Computed values

Q: What does r2SCAN+rVV10 give for amorphous Ta2O5-Ga2O3-HfO2 (27.7 mol% Ga2O3 and 21.4 mol% HfO2, balance Ta2O5) (remark: a learned potential made the glass)?
A: The high-frequency dielectric constant ε∞ is 4.00 and the ε_static is 16.0.

Task: estimate the HSE06 result for Se on O's site in amorphous La2O3 (remark: this method missed its lab check; a learned potential made the glass; often inside a band).
Answer: trap level σ over sites (vertical transition +1 → +2, energies from Ev) 0.10 eV

Q: What does r2SCAN+rVV10 give for amorphous Ge25In13Se62 (remark: a learned potential made the glass)?
A: The isochoric specific heat capacity from harmonic phonons at 100 K is 0.212 J g⁻¹ K⁻¹, the isochoric specific heat capacity from harmonic phonons at 150 K is 0.253 J g⁻¹ K⁻¹, the isochoric specific heat capacity from harmonic phonons at 200 K is 0.272 J g⁻¹ K⁻¹, the isochoric specific heat capacity from harmonic phonons at 250 K is 0.283 J g⁻¹ K⁻¹, the isochoric specific heat capacity from harmonic phonons at 300 K is 0.289 J g⁻¹ K⁻¹ and the isochoric specific heat capacity from harmonic phonons at 400 K is 0.295 J g⁻¹ K⁻¹.

Q: What does r2SCAN+rVV10 give for amorphous SiO2-Al2O3-La2O3 (24.1 mol% Al2O3 and 21.9 mol% La2O3, balance SiO2) (remark: a learned potential made the glass)?
A: The isochoric specific heat capacity from harmonic phonons at 100 K is 0.207 J g⁻¹ K⁻¹, the isochoric specific heat capacity from harmonic phonons at 150 K is 0.310 J g⁻¹ K⁻¹, the isochoric specific heat capacity from harmonic phonons at 200 K is 0.393 J g⁻¹ K⁻¹, the isochoric specific heat capacity from harmonic phonons at 250 K is 0.459 J g⁻¹ K⁻¹, the isochoric specific heat capacity from harmonic phonons at 300 K is 0.513 J g⁻¹ K⁻¹ and the isochoric specific heat capacity from harmonic phonons at 400 K is 0.589 J g⁻¹ K⁻¹.

Q: What does r2SCAN+rVV10 give for amorphous TiO2-Ta2O5-ZrO2 (29.4 mol% ZrO2 and 22.7 mol% Ta2O5, balance TiO2) (remark: a learned potential made the glass)?
A: The isochoric specific heat capacity from harmonic phonons at 500 K is 0.489 J g⁻¹ K⁻¹ and the isochoric specific heat capacity from harmonic phonons at 600 K is 0.507 J g⁻¹ K⁻¹.

Task: estimate the r2SCAN result for amorphous Fe70B25Ni5 (remark: a learned potential made the glass).
Answer: isochoric specific heat capacity from harmonic phonons at 100 K 0.230 J g⁻¹ K⁻¹, isochoric specific heat capacity from harmonic phonons at 150 K 0.334 J g⁻¹ K⁻¹, isochoric specific heat capacity from harmonic phonons at 200 K 0.399 J g⁻¹ K⁻¹, isochoric specific heat capacity from harmonic phonons at 250 K 0.442 J g⁻¹ K⁻¹, isochoric specific heat capacity from harmonic phonons at 300 K 0.470 J g⁻¹ K⁻¹ and isochoric specific heat capacity from harmonic phonons at 400 K 0.503 J g⁻¹ K⁻¹

Q: What does r2SCAN+rVV10 give for amorphous Ge44Se28Te28 (remark: a learned potential made the glass; this method failed its lab check; its conductivities tend to be low)?
A: The thermal conductivity at 600 K from Allen-Feldman theory is 0.174 W m⁻¹ K⁻¹.

Q: What does r2SCAN+rVV10 give for amorphous SiO2-Al2O3-CaO (18 mol% CaO and 12.4 mol% Al2O3, balance SiO2) (remark: a learned potential made the glass)?
A: The average Z*(Al) is 2.69 e, the average Z*(Ca) is 2.35 e, the average Z*(O) is -1.69 e and the average Z*(Si) is 3.15 e.